Computed values

Sn₃Ge₂Si₂ [P1], point defect Vac(Sn)⁰ (next to 1 Ge and 3 Sn), 28-atom host supercell / DFT-PBEsol / mean outward shift of the defect site's first shell of neighbours -0.620 Å / largest shift of a host atom 0.784 Å
CoNiCu₃(110) slab [I4mm], 3.5-Å-thick slab / r2SCAN+rVV10 / density of states within about 0.2 eV of the Fermi level 0.718 states/eV per atom / spin polarisation near the Fermi level -54.66 % / largest spin moment on one atom 2.055 μB
SrCuAs [P6̄m2] / vdW-DF2 / density of states within about 0.2 eV of the Fermi level 0.216 states/eV per atom / mean Fermi velocity 3.237 10⁵ m/s
KH2MnPO5 [Pmn21], (100) surface, 11.3 Å film / PBEsol+U (remark: not the ground state) / largest spin moment on one atom 4.671 μB
Y₃PdNiCuAl₃ [P3], point defect Vac(Y)⁰, 27-atom host supercell / vdW-DF-cx / density of states within about 0.4 eV of the Fermi level 0.694 states/eV per atom
Hg₂Zn₅S₆Se [P1], point defect Vac(Hg)⁰ (next to 4 S), 28-site supercell, all Δμ = 0 relative to the elemental phases / DFT-PBEsol / defect formation energy 2.5 eV
MgCd₂O₃(100) slab [Cmc2₁], 10.5-Å-thick slab / DFT-r2SCAN / surface energy 1.0 J/m2
Pt₂Cu, slab cut parallel to the (0001) plane, ca. 13 Å thick, outermost platinum exchanged for gold / HSE12 (remark: doubtful) / work function 4.8 eV
Au₇CuAl₂ [I4/mmm], point defect Cu(Au)⁰ (11-fold site), 30-atom host supercell / r2SCAN+D3(BJ) / density of states within about 0.4 eV of the Fermi level 0.297 states/eV per atom
Au₃Ag₃In₂ [Pmmm] / DFT-PBEsol / lattice constant a 4.221 Å / lattice constant b 4.261 Å / lattice constant c 7.930 Å / density 13.32 g/cm³ / mean distance to the nearest neighbour 2.893 Å / mean distance from Ag to its 12 nearest neighbours 2.935 Å
TiCoAgAl(110) slab [P4mm], 12.1-Å-thick slab / DFT-HSE06 / calculated band gap 0.0 eV
NaGeSb(101̄0) slab [P6₃mc], 7.0-Å-thick slab / DFT-PBEsol / surface energy 0.6 J/m2
In₂GaP₂As [Cm], point defect Sb(P) (site 2 of 4), 1 of 12 replaced / vdW-DF-cx (remark: doubtful: it includes the strain energy of another functional's geometry) / substitution energy 0.7 eV
Cd₅Zn₃Se₈ [P3m1], point defect Cd(Zn)⁰ (site 3 of 3), 48-atom host supercell / DFT-HSE06 / calculated widest gap near the Fermi level 1.644 eV / calculated gap between filled and empty levels 1.644 eV
KLuO2 [P63/mmc] / DFT-PBEsol / elastic Debye temperature 385.9 K
B11 TiAg [P4/nmm], point defect Ni(Ag), 25% Ni substitution / HSEsol / density of states within about 0.4 eV of the Fermi level 0.431 states/eV per atom